First-principles data

| Compound | Space group | Method | Result |
|---|---|---|---|
| Lu2NiSn6 | Cmmm | r2SCAN meta-GGA | theoretical density 8.86 g/cm3; formation energy with respect to competing phases -5 meV/atom; E_coh 4.05 eV/atom; density of states at the Fermi level 0.31 per eV per atom |
| KBr2Cl | Pnma | r2SCAN+rVV10 | theoretical density 3.24 g/cm3; formation energy with respect to competing phases 21 meV/atom; E_coh 2.44 eV/atom |
| cubic Be5 Zn1 | F-43m | r2SCAN meta-GGA | theoretical density 3.40 g/cm3; E_coh 3.35 eV/atom; density of states at the Fermi level 0.102 per eV per atom |
| ThCr2Si2-type LaPd2As2 | - | r2SCAN meta-GGA | theoretical density 8.51 g/cm3; formation energy with respect to competing phases 24 meV/atom; E_coh 4.56 eV/atom; density of states at the Fermi level 0.30 per eV per atom |
| rhombohedral In1 O6 Sb1 Zn2 | R3 | r2SCAN meta-GGA | theoretical density 6.79 g/cm3; formation energy with respect to competing phases 13 meV/atom; E_coh 4.17 eV/atom |
| rhombohedral C1 Nb2 S1 | R3m | r2SCAN meta-GGA | theoretical density 7.00 g/cm3; E_coh 6.73 eV/atom; density of states at the Fermi level 0.472 per eV per atom |
| cubic As1 Fe1 Nb1 | F-43m | r2SCAN meta-GGA | theoretical density 8.18 g/cm3; formation energy with respect to competing phases 79 meV/atom; E_coh 5.10 eV/atom |
| cubic Ac4 As3 Br1 | Pm-3m | r2SCAN+rVV10 | theoretical density 7.79 g/cm3; formation energy with respect to competing phases 53 meV/atom; E_coh 4.98 eV/atom; density of states at the Fermi level 0.33 per eV per atom |
| hexagonal Cl5 Pb1 Pr1 | P-6m2 | r2SCAN+rVV10 | theoretical density 4.70 g/cm3; formation energy with respect to competing phases 268 meV/atom |
| tetragonal La2 O2 Rh1 | I4/mmm | r2SCAN meta-GGA | theoretical density 6.75 g/cm3; E_coh 6.13 eV/atom; density of states at the Fermi level 0.282 per eV per atom |
| ThPt2Ge2 | P4/nmm | r2SCAN meta-GGA | theoretical density 13.38 g/cm3; formation energy with respect to competing phases -59 meV/atom; E_coh 6.00 eV/atom; density of states at the Fermi level 0.34 per eV per atom |
| VO2F | Cc | r2SCAN+rVV10 | theoretical density 3.65 g/cm3; formation energy with respect to competing phases 51 meV/atom; E_coh 5.50 eV/atom |
| rhombohedral Ca1 N1 Sr1 | R3m | optB86b-vdW | theoretical density 3.03 g/cm3; formation energy with respect to competing phases 18 meV/atom; density of states at the Fermi level 0.32 per eV per atom |
| KBaPt6Ge2 | I4mm | r2SCAN meta-GGA | theoretical density 12.49 g/cm3; E_coh 5.03 eV/atom; density of states at the Fermi level 0.27 per eV per atom |
| monoclinic Cl4 O3 W2 | C2/m | r2SCAN+D4 | theoretical density 5.09 g/cm3; formation energy with respect to competing phases 22 meV/atom; density of states at the Fermi level 0.21 per eV per atom |
| tetragonal Ba1 C1 Ru1 | P42/mmc | r2SCAN+rVV10 | theoretical density 6.30 g/cm3; E_coh 5.07 eV/atom; density of states at the Fermi level 0.76 per eV per atom |
| tetragonal Tc1 Ti2 W4 | I4/mmm | DFT (PBEsol) | theoretical density 14.42 g/cm3; density of states at the Fermi level 0.54 per eV per atom |
| orthorhombic B3 C1 Mg2 | Pmm2 | r2SCAN meta-GGA | theoretical density 2.89 g/cm3; formation energy with respect to competing phases 43 meV/atom; E_coh 5.08 eV/atom; density of states at the Fermi level 0.08 per eV per atom |
| cubic N1 O1 Pa1 | F-43m | r2SCAN meta-GGA | theoretical density 11.01 g/cm3; formation energy with respect to competing phases 14 meV/atom; E_coh 7.68 eV/atom |
| tetragonal Al1 Ir2 Mg1 | P4/mmm | r2SCAN meta-GGA | theoretical density 12.91 g/cm3; formation energy with respect to competing phases 2 meV/atom; E_coh 5.66 eV/atom; density of states at the Fermi level 0.23 per eV per atom |
| monoclinic F1 H5 O2 | C2/m | r2SCAN+rVV10 | theoretical density 1.56 g/cm3; E_coh 3.49 eV/atom |
| K2Li(SCN)3 | Pna21 | r2SCAN meta-GGA | theoretical density 1.76 g/cm3; formation energy with respect to competing phases 59 meV/atom; E_coh 4.63 eV/atom |
| hexagonal As2 Sn2 Sr1 | P63mc | r2SCAN+rVV10 | theoretical density 5.53 g/cm3; E_coh 3.62 eV/atom |
| Na2SnSb2 | I-42d | r2SCAN meta-GGA | theoretical density 4.14 g/cm3; formation energy with respect to competing phases 30 meV/atom; E_coh 2.45 eV/atom |